α-quartz SiO2 in P3221, P on Si's site next to S on O's site, charge +1, atom: S with 1 P at 2.00 Å and 1 Si at 2.13 Å, part of the defect
functional: HSE06 ΔSCF on r2SCAN geometries
remark: such values missed their lab check, which had only other elements
S 2p core-level shift with respect to S_O in the 0 charge state: 2.01 eV

diamond cubic Si in Fd-3m, Bi on Si's site next to S on Si's site, charge +1, atom: S with 3 Si at 2.30 Å, part of the defect
functional: r2SCAN ΔSCF
remark: such values missed their lab check, which had only other elements; one k-point can split like atoms by about 0.3 eV; less sure, as charge may have moved towards the hole
S 2p core-level shift with respect to S_Si in the 0 charge state: 0.16 eV
core-hole screening contribution to the S 2p binding-energy shift with respect to substitutional S_Si with charge 0: 0.26 eV